At the DFT-r2SCAN level, Sc$_5$AgAl$_4$ (P4/mmm) shows a shear elastic modulus of 40.9 GPa, a Young's modulus E of 106 GPa, a Poisson's ratio (μ) of 0.29, a mass per unit volume of 3.78 g/cm^3, a modulus of hydrostatic compression of 83.3 GPa and a universal anisotropy index A^U of 5.9. According to r2SCAN+rVV10, AgSnTe$_2$ (R$\bar{3}$m) has a spectral position of the reflectivity minimum of 570 nm and a dip reflectivity R$_{dip}$ of 35 %. At the DFT-r2SCAN level, ZrCo$_6$As$_4$ (P$\bar{6}$m2) shows a ħω_p of 1.54 eV, a Fermi-surface rms average of v$_F$ of 1.83 ×10⁵ m/s, a product of resistivity and mean free path of 43.0 ×10⁻¹⁶ Ω m², a smallest intraband plasma frequency of 1.10 eV, a maximum plasma frequency of 2.17 eV and a ρλ product along the best axis of 23.4 ×10⁻¹⁶ Ω m². According to DFT-r2SCAN, CsTlRuF$_6$ (Imm2) has an enthalpy of formation of -2.31 eV per atom.